DFT results

Formula & Space group & Method & Mean separation ⟨d⟩ between mercury and its 5 closest neighbors [angstrom] \\
\hline
Y$_2$Au$_2$Hg$_3$ & C2/m & r²SCAN & 2.969 \\